First-principles data

Calculations on InO4Tl5 in C2/m, no. 12 with r2SCAN+rVV10 yield a hole density of states mass of 2.0 m_e, an effective density of valence states at 300 K of 7.3e+19 per cm³ and a distance to the next valence band of 0.01 eV.